Formula	Symmetry	Case	Theory	Remark	Smallest-magnitude principal value of the ¹⁴N hyperfine tensor [MHz]	¹⁴N HFC principal value Aii (second largest in magnitude) [MHz]	¹⁴N HFC tensor principal value of greatest magnitude [MHz]	Core-polarization correction to the ¹⁴N Fermi-contact hyperfine coupling [MHz]
GaN (gallium nitride)	-	indium–lithium defect pair (In_Ga–Li_Ga), charge 0, spin 1, about C1 symmetry, nucleus: N with 3 Ga at 1.94 to 1.95 Å and 1 Li at 2.24 Å, 3.55 Å from the atom with the most spin	HSE06	-	-3.64	-4.13	48.1	-17.7
AlN (aluminum nitride)	-	calcium–zinc defect pair (Ca_Al–Zn_Al), charge +1, spin 3/2, about Cs symmetry, nucleus: N with 2 Al at 1.86 Å, 1 Zn at 2.07 Å and 1 Ca at 2.19 Å, 3.74 Å from the atom with the most spin	HSE06	a state with opposed spins is lower; the ground state is unsure	-3.75	-4.53	27.8	-10.9
c-boron nitride	-	silicon–hydrogen defect pair (Si_B–Hᵢ), charge +1, spin 1/2, about C3v symmetry, nucleus: N with 4 B at 1.56 to 1.60 Å and 1 H at 1.79 Å, 1.79 Å from the atom with the most spin, mean of 3 alike	HSE06	this charge is never the stable one	14.9	15.1	25.0	-2.70
β-Si3N4	P63/m	B on Si's site next to Ge on Si's site, charge 0, spin 1/2, about Cs symmetry, nucleus: N with 3 Si at 1.74 to 1.75 Å, 2.81 Å from the atom with the most spin, mean of 2 alike	HSE06	-	1.07	1.08	15.1	-4.50